Computed values

GGA-PBEsol predicts that RuMo (P-3m1, No. 164) has a crystallographic density Dx of 11.34 g/cm3, a mean distance to the closest neighbouring atom of 2.656 Å, a lattice constant a of 2.736 Å, a unit-cell edge length c of 8.900 Å and a Mo-site bond length averaged over the 12 nearest neighbours of 2.762 Å.
r2SCAN meta-GGA predicts that AlWCAs (P3m1, No. 156) has a crystallographic density Dx of 7.723 g/cm3, a mean distance to the closest neighbouring atom of 2.126 Å, a lattice constant a of 3.612 Å, a unit-cell edge length c of 5.668 Å and an As-site bond length averaged over the 4 nearest neighbours of 2.426 Å.
GGA-PBEsol predicts that MgCu2 (P6/mmm, No. 191) has a crystallographic density Dx of 6.042 g/cm3, a mean distance to the closest neighbouring atom of 2.524 Å, a lattice constant a of 4.202 Å, a unit-cell edge length c of 2.721 Å and a Mg-site bond length averaged over the 12 nearest neighbours of 2.771 Å. Measurements on MgCu2 (Fd-3m) find a density of 5.7924 g/cm³ (single crystal, 200 K).
r2SCAN meta-GGA gives TaRuRhCu (P4mm, No. 99) a crystallographic density Dx of 13.13 g/cm3, a mean distance to the closest neighbouring atom of 2.624 Å, a lattice constant a of 3.154 Å, a unit-cell edge length c of 5.701 Å and a Cu-site bond length averaged over the 8 nearest neighbours of 2.612 Å.